Calculated properties

[DFT-r2SCAN] Li diffusion along the Σ11 (113)[1-10] symmetric tilt grain boundary in fcc Rh (remark: this method missed its lab check): Q ∥ [11̄0] (incl. any defect formation) = 2.36 eV, Q ∥ [332̄] (incl. any defect formation) = 3.09 eV, minimum activation energy over directions, referenced to bulk diffusion = -1.10 eV, effective boundary activation energy with segregation, Qgb + E_seg, minus the bulk activation energy (lowest-Q direction) = -1.24 eV
[r²SCAN+rVV10//rev-vdW-DF2] the reaction SiH3CH3* → SiH2CH3* + H* on Co/Si-terminated CoSi(100) precovered with 13.7 Si per nm², 1.17 nm² cell (remark: the same calculation in rev-vdW-DF2 missed its lab check on clean surfaces' barriers; the slab's lower magnetic state isn't used; it binds differently on the clean surface): change in transition-state energy from the clean surface, with both energies relative to the gas = 1.51 eV